Formula & Functional & Remark & Result \\
\hline
the reaction RuH2(PF3)2* → RuH(PF3)2* + H* on Ru(0001) & harmonic transition-state theory on rev-vdW-DF2 & this method missed its lab check on barriers; a ligand is bound by another atom than usual & log10 of the forward rate constant in s⁻¹ at 200 °C 12.0; log10 of the forward rate constant in s⁻¹ at 300 °C 12.2; log10 of the forward rate constant in s⁻¹ at 400 °C 12.4 \\
MoCl$_{5}$(ads) → MoCl$_{4}$(ads) + Cl(ads) on the Mo(110) surface & harmonic transition-state theory on RPBE//rev-vdW-DF2 & the path may rise further; it probably has a faster way to split; only an estimate, as no saddle converged; further bonds break past the saddle & log10 of the forward rate constant in s⁻¹ at 200 °C 13.0; log10 of the forward rate constant in s⁻¹ at 300 °C 13.0; log10 of the forward rate constant in s⁻¹ at 400 °C 12.9; base-10 logarithm of the per-site reverse rate constant in s⁻¹ at 300 °C and unit coverages 1.4; reactive sticking coefficient at 300 °C (log10) 0.0 \\